Q: What does PBEsol on HSE06 geometries give for the C–C complex (C_Si–C_Si) in 4H-silicon carbide [P6_3mc] (4H polytype, charge +1, spin 1/2, on the quasi-cubic site of Si and the quasi-cubic site of Si, about C1 symmetry)?
A: The net spin on all the C atoms is 0.91 electrons and the net spin on all the Si atoms is 0.09 electrons.

Task: estimate the r²SCAN on r²SCAN+rVV10 geometries result for Ta-doped 2H-MoTe2 (P63/mmc) with 2% of Mo sites substituted (2.6×10²⁰ cm⁻³) (bulk layered crystal, periodic array of neutral dopants, at the undoped r2SCAN+rVV10 lattice, no spin-orbit coupling) (remark: not checked against measurements).
Answer: band velocity relative to the undoped band's (corrected for the array's band folding, at the Fermi surface) 0.94, spectral weight kept by the unfolded band (at the Fermi surface) 79 %, share of the band on Ta (at the Fermi surface) 3.6 % and share of the band on the replaced atom before doping (at the Fermi surface) 1.4 %

Q: What does r²SCAN on HSE06 geometries give for the La–Cu complex (La_Al–Cu_i) in α-alumina (charge +3, spin 1, about C1 symmetry, nucleus: O with 4 Al at 1.90 to 2.13 Å and 1 Cu at 1.92 Å, 1.92 Å from the atom with the most spin) (remark: in a test radical the isotropic part was over 25% off the all-electron value)?
A: The isotropic ¹⁷O hyperfine coupling a is -22.8 MHz and the axial ¹⁷O hyperfine coupling b (A∥ = a + 2b) is -15.2 MHz.

Q: What does r²SCAN molecular dynamics give for one impact of a neutral 25 eV Br atom on β-phase Si3N4(0001), clean and reconstructed (incident along the normal, on a line that passes 1.78 Å from N 0.8 Å below the top and 0.46 Å from Si 1.9 Å below the top, slab at 0 K, depths below the host's highest atom, negative above it) (remark: one trajectory, not a mean)?
A: The gain in potential energy (at 54.4 fs) is 14.70 eV, the gain in potential energy (at 95.7 fs) is 14.39 eV, the gain in potential energy (at 193.9 fs) is 5.40 eV, the gain in potential energy (at 309.4 fs) is 2.54 eV, the gain in potential energy (at 443.6 fs) is 1.68 eV and the gain in potential energy (at 575.5 fs) is 2.36 eV.

Q: What does r²SCAN+rVV10 on rev-vdW-DF2 geometries give for an ordered monolayer of the carboxylic acid C11H5F17O2 (R-COOH → RCOO* + ½ H2, R = 1H,1H,2H,2H-perfluorodecyl) on clean NiAl(110) (2.47 molecules per nm², 2 per cell) (remark: not checked against measurements)?
A: The reaction energy per molecule (from the uncoated surface and the gas, negative if favourable) is -2.27 eV and the work function of the uncoated surface is 4.85 eV.

Task: estimate the HSE06 result for the hydrogen interstitial (H_i) in the vicinity of the Si(001)–SiO2 interface (structural model 2) (1.4 Å into the Si from interface 1, bonded to 2 Si at charge +1, bonded to 1 Si at charge -1) (remark: one site in one model; includes a wider rearrangement of the stack; this method missed its lab check).
Answer: transition level above valence band of Si (+1/0) 0.56 eV, transition level below conduction band of Si (+1/0) 0.57 eV, transition level above valence band of amorphous SiO2 (+1/0) 4.32 eV, transition level below conduction band of amorphous SiO2 (+1/0) 3.15 eV, transition level above valence band of Si (0/-1) 0.91 eV and transition level below conduction band of Si (0/-1) 0.22 eV

Q: What does r²SCAN+rVV10//rev-vdW-DF2 give for the dissociation of adsorbed MoO2Br2 into adsorbed MoO2Br and Br on B-precovered Mo(110) (23.2 B atoms per nm²) (1.12 nm² cell) (remark: the same calculation in rev-vdW-DF2 missed its lab check on clean surfaces' barriers; the saddle has no imaginary mode on a rigid slab)?
A: The energy of the transition state relative to the gas-phase reactant is -2.03 eV and the energy of the transition state less that on the clean surface, both relative to the gas is 3.72 eV.

Q: What does DD-r²SCAN give for a substitutional Rh impurity (Rh_Ge) in diamond-cubic germanium (in its lowest form at each charge)?
A: The transition level above valence band (+1/0) is 0.31 eV, the pressure coefficient of the transition level's height above the valence band (+1/0) is -2 meV/GPa and the pressure coefficient of the transition level's depth below the conduction band (+1/0) is 50 meV/GPa.

Q: What does r2SCAN give for the C11b MoSi2 (112)[1-10] symmetric tilt GB with Ru on Mo sites (1.22 solute atoms per nm²)?
A: The shortest Ru-Si distance is 2.43 Å, the shortest Ru-Mo distance is 3.08 Å, the Bader charge of the Ru solute is -0.74 e and the expansion normal to the boundary, relative to the clean one is 0.00 Å.

Task: estimate the LDA + Kubo-Greenwood on PBEsol geometries result for randomly placed Cl atoms on Si sites in nickel monosilicide [Pnma] (6.2 per 100 lattice sites, or 12% of the Si sites, atoms at rest, averaged over directions).
Answer: residual resistivity 134 μΩ cm and residual resistivity per defect concentration 21 μΩ cm per % of sites

Task: estimate the PBEsol ΔSCF on HSE06 geometries result for an O atom (bonded to 4 Hf at 2.05 to 2.30 Å; 2.5 Å from the defect's centre; 3.4 Å into the amorphous HfO2 from the interface) at an O vacancy (charge +2; 2.7 Å into the amorphous HfO2 from the interface) in a stack of HfO2 on (001) silicon (remark: atoms' shifts narrowly missed their lab check; one small model of the interface; includes a wider rearrangement of the stack; atoms move off their sites).
Answer: core-level O 1s binding-energy shift (relative to the same atom without the defect) 0.64 eV, initial-state part of the O 1s shift (relative to the same atom without the defect) 0.61 eV and final-state (screening) part of the O 1s shift (relative to the same atom without the defect) 0.03 eV

Task: estimate the r²SCAN-D4//ωB97X-D3(BJ) result for the reactant complex of the gas-phase reaction HfCp2Cl2 + Si(OSiH3)3 → HfCp2Cl + SiCl(OSiH3)3 (doublet; second reactant: a molecular model of an E′ centre, which is a threefold Si with an unpaired electron; surface modeled: silica) (remark: not checked against measurements; strong spin-orbit coupling is left out).
Answer: enthalpy at 298 K relative to the separated reactants -27.1 kJ/mol

Task: estimate the rev-vdW-DF2//r²SCAN+rVV10 result for the removal of one surface atom as SiHBr(g) on HBr-covered Si(111)-(2×2) adatom–rest-atom reconstruction (3.9 HBr per nm², starting from the bare surface) (1.53 nm² cell) (remark: not checked against measurements; a rebuilt layer, which a real surface needn't reach; an upper bound).
Answer: removal energy (at the easiest site found, with any ligands taken from the surface) 4.10 eV

Task: estimate the rev-vdW-DF2 result for Al(C2H5)(hfac) adsorbed on Al/Cu-terminated θ-CuAl2(101) (hfac: hexafluoroacetylacetonate).
Answer: shortest bond from adsorbate Al to surface Cu 2.41 Å, shortest bond from adsorbate Al to surface Al 2.97 Å, shortest bond from adsorbate O to surface Al 1.96 Å, shortest bond from adsorbate C to surface Al 2.15 Å, Al-C bond length within the adsorbate 1.96 Å and longest C-C bond length within the adsorbate 1.54 Å

Task: estimate the HSE06 on r²SCAN geometries result for an O atom (bonded to 4 In; 3.93 Å from the defect) at interstitial H (charge -1; as a hydroxyl; nearest metals Ga at 2.6 Å, In at 2.7 Å, In at 2.7 Å, In at 2.8 Å and Ga at 3.0 Å) in amorphous In-Ga-O with In:Ga = 2:1 (remark: such values missed their lab check; a learned potential made the glass; it may ionize in a larger cell; metals trap two of the electrons, and in HSE06 such forms are almost never as stable as charge +1).
Answer: quadrupole coupling C_Q of ¹⁷O 1.71 MHz

Task: estimate the r²SCAN on r²SCAN+rVV10 geometries result for an N atom (in C6H12NSi2; bonded to 2 Si, and to 3 Ti of the surface) of reacted SiMe3(NHSiMe3) (split into C6H12NSi2 (on Ti) and 7 × H (on Ti)) on clean Ti(0001) (coverage 0.84 per nm²) (remark: other products may be lower).
Answer: Bader charge of N (ground state) -2.14 e, Bader charge of N (with the core hole, counting its charge) -1.69 e and adsorbate's gain of Bader electrons with the core hole (which overstates the charge transfer) 0.66